Simulation summary

nickel rhodium oxide Ni₂Rh₂O₅ (Pba2) by r²SCAN+U => total magnetic moment per atom 0.00 μB per atom
Hf2Mo2N (P4/nmm) by r2SCAN => cell volume per atom 15.1 Å³ per atom
platinum tin oxide PtSnO (P4₂/mmc) by r²SCAN+rVV10 => cell volume per atom 15.9 Å³ per atom
potassium barium bismuth oxide KBa₄Bi₃O (I4/mcm) by G0W0 from r²SCAN (with r²SCAN's spin-orbit coupling added) => computed direct QP gap (G₀W₀+SOC) 1.53 eV, smallest vertical gap minus band gap by single-shot GW including spin-orbit effects 0.10 eV
Mg-W-Ag compound MgWAg₂ (P2/m) by r2SCAN => cell volume per atom 17.1 Å³ per atom
BaAuInO4 (C2/c) by r2SCAN => computed E_g (direct) 1.80 eV
GaCdAsO (P6₃) by r²SCAN+rVV10 => enthalpy of formation -0.90 eV per atom
rhombohedral bismuth telluride (R3̄m), scheme: MBD-FI, parts: layers by HSE06+MBD-FI (on r²SCAN+rVV10's structures) => exfoliation energy E_exf from HSE06 with the MBD-FI dispersion correction 14.9 meV/Å^2